Formula  Space group  Method  Result
La$_4$RhPtAu$_2$  P2/m  r²SCAN  bare plasma frequency ω$_{pl}$ 3.70 eV; Fermi velocity v$_F$ (rms) 5.17 ×10⁵ m/s; ρ$_{0λ}$ product 19.9 ×10⁻¹⁶ Ω m²; lowest plasma frequency ω$_p$ 3.42 eV; Drude plasma energy (maximum over directions) 4.08 eV; resistivity × MFP along the best axis 16.6 ×10⁻¹⁶ Ω m²
Y$_3$Ni$_2$Sn$_4$  C2/m  r²SCAN  bare plasma frequency ω$_{pl}$ 2.94 eV; Fermi velocity v$_F$ (rms) 3.80 ×10⁵ m/s; ρ$_{0λ}$ product 23.3 ×10⁻¹⁶ Ω m²; lowest plasma frequency ω$_p$ 1.87 eV; Drude plasma energy (maximum over directions) 3.58 eV; resistivity × MFP along the best axis 16.6 ×10⁻¹⁶ Ω m²
Cu$_2$MgMnS$_4$  I$\bar{4}$2m  r²SCAN  bare plasma frequency ω$_{pl}$ 2.01 eV; Fermi velocity v$_F$ (rms) 3.11 ×10⁵ m/s; ρ$_{0λ}$ product 43.3 ×10⁻¹⁶ Ω m²; lowest plasma frequency ω$_p$ 1.89 eV; Drude plasma energy (maximum over directions) 2.24 eV; resistivity × MFP along the best axis 36.2 ×10⁻¹⁶ Ω m²
YCoNiSi$_2$  I$\bar{4}$m2  r²SCAN  bare plasma frequency ω$_{pl}$ 5.04 eV; Fermi velocity v$_F$ (rms) 6.15 ×10⁵ m/s; ρ$_{0λ}$ product 12.3 ×10⁻¹⁶ Ω m²; lowest plasma frequency ω$_p$ 4.46 eV; Drude plasma energy (maximum over directions) 6.02 eV; resistivity × MFP along the best axis 8.70 ×10⁻¹⁶ Ω m²
Cu5Ga4  P-1  r²SCAN  bare plasma frequency ω$_{pl}$ 7.73 eV; Fermi velocity v$_F$ (rms) 10.4 ×10⁵ m/s; ρ$_{0λ}$ product 9.07 ×10⁻¹⁶ Ω m²; lowest plasma frequency ω$_p$ 6.51 eV; Drude plasma energy (maximum over directions) 8.45 eV; resistivity × MFP along the best axis 7.56 ×10⁻¹⁶ Ω m²
Ag$_3$Au$_4$Ge  I4/mmm  r²SCAN  bare plasma frequency ω$_{pl}$ 6.05 eV; Fermi velocity v$_F$ (rms) 9.46 ×10⁵ m/s; ρ$_{0λ}$ product 13.5 ×10⁻¹⁶ Ω m²; lowest plasma frequency ω$_p$ 5.21 eV; Drude plasma energy (maximum over directions) 6.43 eV; resistivity × MFP along the best axis 12.1 ×10⁻¹⁶ Ω m²
BaIrZnGa$_2$  P4/mmm  r²SCAN  bare plasma frequency ω$_{pl}$ 2.88 eV; Fermi velocity v$_F$ (rms) 3.41 ×10⁵ m/s; ρ$_{0λ}$ product 21.9 ×10⁻¹⁶ Ω m²; lowest plasma frequency ω$_p$ 2.83 eV; Drude plasma energy (maximum over directions) 2.90 eV; resistivity × MFP along the best axis 21.0 ×10⁻¹⁶ Ω m²
Li$_6$CdPb  R$\bar{3}$m  r²SCAN  bare plasma frequency ω$_{pl}$ 5.06 eV; Fermi velocity v$_F$ (rms) 7.38 ×10⁵ m/s; ρ$_{0λ}$ product 15.2 ×10⁻¹⁶ Ω m²; lowest plasma frequency ω$_p$ 4.42 eV; Drude plasma energy (maximum over directions) 5.35 eV; resistivity × MFP along the best axis 14.0 ×10⁻¹⁶ Ω m²
NaZrS2  R-3m  r²SCAN  bare plasma frequency ω$_{pl}$ 3.94 eV; Fermi velocity v$_F$ (rms) 5.56 ×10⁵ m/s; ρ$_{0λ}$ product 18.1 ×10⁻¹⁶ Ω m²; lowest plasma frequency ω$_p$ 1.30 eV; Drude plasma energy (maximum over directions) 4.74 eV; resistivity × MFP along the best axis 12.5 ×10⁻¹⁶ Ω m²
V$_6$WAl  Amm2  r²SCAN  bare plasma frequency ω$_{pl}$ 3.52 eV; Fermi velocity v$_F$ (rms) 2.32 ×10⁵ m/s; ρ$_{0λ}$ product 10.4 ×10⁻¹⁶ Ω m²; lowest plasma frequency ω$_p$ 2.83 eV; Drude plasma energy (maximum over directions) 4.29 eV; resistivity × MFP along the best axis 7.16 ×10⁻¹⁶ Ω m²
L12 ThRh$_3$  -  r²SCAN  bare plasma frequency ω$_{pl}$ 5.74 eV; Fermi velocity v$_F$ (rms) 5.31 ×10⁵ m/s; ρ$_{0λ}$ product 8.23 ×10⁻¹⁶ Ω m²
Mg$_4$TiZn$_5$  P4/mmm  r²SCAN  bare plasma frequency ω$_{pl}$ 5.40 eV; Fermi velocity v$_F$ (rms) 7.10 ×10⁵ m/s; ρ$_{0λ}$ product 13.3 ×10⁻¹⁶ Ω m²; lowest plasma frequency ω$_p$ 4.90 eV; Drude plasma energy (maximum over directions) 5.63 eV; resistivity × MFP along the best axis 12.5 ×10⁻¹⁶ Ω m²
Cu$_3$Au$_4$Ga  Cmmm  r²SCAN  bare plasma frequency ω$_{pl}$ 6.19 eV; Fermi velocity v$_F$ (rms) 9.01 ×10⁵ m/s; ρ$_{0λ}$ product 12.2 ×10⁻¹⁶ Ω m²; lowest plasma frequency ω$_p$ 5.42 eV; Drude plasma energy (maximum over directions) 6.79 eV; resistivity × MFP along the best axis 9.44 ×10⁻¹⁶ Ω m²
Hf$_6$Ni$_7$Ga$_{16}$  Fm$\bar{3}$m  r²SCAN  bare plasma frequency ω$_{pl}$ 2.69 eV; Fermi velocity v$_F$ (rms) 3.56 ×10⁵ m/s; ρ$_{0λ}$ product 28.8 ×10⁻¹⁶ Ω m²
Rh$_2$CrSi  I4/mmm  r²SCAN  bare plasma frequency ω$_{pl}$ 2.64 eV; Fermi velocity v$_F$ (rms) 3.00 ×10⁵ m/s; ρ$_{0λ}$ product 23.9 ×10⁻¹⁶ Ω m²; lowest plasma frequency ω$_p$ 2.15 eV; Drude plasma energy (maximum over directions) 3.41 eV; resistivity × MFP along the best axis 17.0 ×10⁻¹⁶ Ω m²
MnVI$_6$  C2/m  r2SCAN+U+rVV10  bare plasma frequency ω$_{pl}$ 1.30 eV; Fermi velocity v$_F$ (rms) 1.79 ×10⁵ m/s; ρ$_{0λ}$ product 57.8 ×10⁻¹⁶ Ω m²; lowest plasma frequency ω$_p$ 1.05 eV; Drude plasma energy (maximum over directions) 1.42 eV; resistivity × MFP along the best axis 50.7 ×10⁻¹⁶ Ω m²
Y3Sc2Sb3  P63/mcm  r2SCAN+rVV10  bare plasma frequency ω$_{pl}$ 2.35 eV; Fermi velocity v$_F$ (rms) 3.05 ×10⁵ m/s; ρ$_{0λ}$ product 29.7 ×10⁻¹⁶ Ω m²; lowest plasma frequency ω$_p$ 2.03 eV; Drude plasma energy (maximum over directions) 2.90 eV; resistivity × MFP along the best axis 20.5 ×10⁻¹⁶ Ω m²
Rb$_2$Zn$_3$ScF$_{12}$  R$\bar{3}$m  r²SCAN  bare plasma frequency ω$_{pl}$ 1.34 eV; Fermi velocity v$_F$ (rms) 2.33 ×10⁵ m/s; ρ$_{0λ}$ product 64.8 ×10⁻¹⁶ Ω m²; lowest plasma frequency ω$_p$ 0.09 eV; Drude plasma energy (maximum over directions) 1.64 eV; resistivity × MFP along the best axis 43.3 ×10⁻¹⁶ Ω m²
Ca3Zn4Si4  Immm  r²SCAN  bare plasma frequency ω$_{pl}$ 2.49 eV; Fermi velocity v$_F$ (rms) 5.47 ×10⁵ m/s; ρ$_{0λ}$ product 48.0 ×10⁻¹⁶ Ω m²; lowest plasma frequency ω$_p$ 1.25 eV; Drude plasma energy (maximum over directions) 3.58 eV; resistivity × MFP along the best axis 25.3 ×10⁻¹⁶ Ω m²
Mg$_3$Zn$_2$In  Cmmm  r²SCAN  bare plasma frequency ω$_{pl}$ 8.75 eV; Fermi velocity v$_F$ (rms) 13.1 ×10⁵ m/s; ρ$_{0λ}$ product 8.76 ×10⁻¹⁶ Ω m²; lowest plasma frequency ω$_p$ 8.65 eV; Drude plasma energy (maximum over directions) 8.94 eV; resistivity × MFP along the best axis 8.49 ×10⁻¹⁶ Ω m²
CaIrZn$_3$  Cmcm  r²SCAN  bare plasma frequency ω$_{pl}$ 3.82 eV; Fermi velocity v$_F$ (rms) 4.48 ×10⁵ m/s; ρ$_{0λ}$ product 16.6 ×10⁻¹⁶ Ω m²; lowest plasma frequency ω$_p$ 3.73 eV; Drude plasma energy (maximum over directions) 3.92 eV; resistivity × MFP along the best axis 16.3 ×10⁻¹⁶ Ω m²
Ca$_2$ZrRh$_3$  Cmmm  r²SCAN  bare plasma frequency ω$_{pl}$ 4.96 eV; Fermi velocity v$_F$ (rms) 6.75 ×10⁵ m/s; ρ$_{0λ}$ product 14.1 ×10⁻¹⁶ Ω m²; lowest plasma frequency ω$_p$ 4.84 eV; Drude plasma energy (maximum over directions) 5.05 eV; resistivity × MFP along the best axis 13.3 ×10⁻¹⁶ Ω m²
BaPd2Bi  Pmmn  r2SCAN+rVV10  bare plasma frequency ω$_{pl}$ 3.45 eV; Fermi velocity v$_F$ (rms) 5.20 ×10⁵ m/s; ρ$_{0λ}$ product 23.4 ×10⁻¹⁶ Ω m²; lowest plasma frequency ω$_p$ 1.73 eV; Drude plasma energy (maximum over directions) 4.68 eV; resistivity × MFP along the best axis 13.6 ×10⁻¹⁶ Ω m²
Fe$_{10}$GaAl$_5$  I422  r²SCAN  bare plasma frequency ω$_{pl}$ 2.82 eV; Fermi velocity v$_F$ (rms) 2.95 ×10⁵ m/s; ρ$_{0λ}$ product 22.1 ×10⁻¹⁶ Ω m²; lowest plasma frequency ω$_p$ 2.54 eV; Drude plasma energy (maximum over directions) 3.32 eV; resistivity × MFP along the best axis 17.9 ×10⁻¹⁶ Ω m²